Computed values

Within r2SCAN, ZrRuB4 (Cmmm) is found to have an average Bader volume per Zr atom of 11.8 Å³, an average Bader volume per Ru atom of 13.4 Å³ and an average Bader volume per B atom of 8.0 Å³.

Within r2SCAN, the La-Rh-Cu-Ga compound LaRhCuGa2 (P4/nmm) is found to have an average Bader volume per La atom of 21.6 Å³, an average Bader volume per Rh atom of 19.9 Å³, an average Bader volume per Cu atom of 17.4 Å³ and an average Bader volume per Ga atom of 16.7 Å³.